At the rev-vdW-DF2 level, the reaction H2* → 2 H* on Ru(10-15) precovered with 2.4 Me-amd per nm² (1.69 nm² cell, Me-amd: N,N'-dimethylacetamidinate) (remark: this method missed its lab check on clean surfaces' barriers; the clean surface's cell may differ in width) shows a transition-state energy relative to that on the clean surface, both referenced to the gas phase of 0.35 eV.

According to optB88-vdW//rev-vdW-DF2, the elementary step IrF* → Ir* + F* on Ir(111) in the presence of 16.5 preadsorbed Si* per nm² (simulation cell of 1.03 nm² in the surface plane) (remark: the same calculation in rev-vdW-DF2 missed its lab check on clean surfaces' barriers; the layer has a lower arrangement that the search missed; the surface itself rearranges; counts from the reactant's rearranged layer; the top may be too high, as its layer is in a higher form than the reactant's; the layer is metastable) has a transition-state energy relative to that on the clean surface, both referenced to the gas phase of -2.67 eV.

At the rev-vdW-DF2 level, the reaction AlH3(N(CH3)3)* → AlH2(N(CH3)3)* + H* on Al-terminated RuAl(100) precovered with 2.5 (EtCp) per nm² (simulation cell of 1.61 nm² in the surface plane) (remark: this method missed its lab check on clean surfaces' barriers; the layer rearranges into a higher form than its reference, and a lower one may exist; the search may have missed a lower arrangement of the layer; the clean surface's cell may differ in width) shows a transition-state energy relative to that on the clean surface, both referenced to the gas phase of 1.07 eV.

According to rev-vdW-DF2, the reaction Rh(hfac)(CO)₂* → Rh(hfac)(CO)* + CO* on Rh(211) precovered with 5.6 O per nm² (1.78 nm² cell, hfac: hexafluoroacetylacetonate) (remark: this method missed its lab check on clean surfaces' barriers; it binds differently on the clean surface) has a transition-state energy relative to that on the clean surface, both referenced to the gas phase of 1.86 eV.